Q: What does r²SCAN+rVV10 give for the reaction Ge-O + H2 → Ge-H + H-O of one molecule with one Ge-O bond in GeO2 in the amorphous state (product of attack on a representative 1.75 Å Ge–O bond, attacked Ge initially coordinated by 4 O, leaving O by 2 Ge at 132° to that bond) (remark: a learned potential made the glass; reducing the cations instead may be far more favourable)?
A: The Bader effective charge of the Ge being attacked is 2.22 e, the partial charge (Bader) on the leaving O is -1.31 e, the Bader charge of the molecule-derived attacking H is -0.27 e and the Bader effective charge of the H atom that undergoes transfer is 0.68 e.

Q: What does r²SCAN+rVV10 give for the reaction Ge-S + H2O → Ge-OH + H-S of one molecule with one Ge-S bond in GeS2 in the amorphous state (at the saddle point for breaking a typical 2.22 Å bond between the Ge under attack (4 S neighbors) and the leaving S (2 Ge neighbors, bond angle 100°)) (remark: a learned potential made the glass; a higher saddle may lie on the way)?
A: The Bader effective charge of the Ge being attacked is 1.60 e, the partial charge (Bader) on the leaving S is -0.86 e, the net Bader charge on the reacting molecule's O is -1.28 e and the Bader effective charge of the H atom that undergoes transfer is 0.64 e.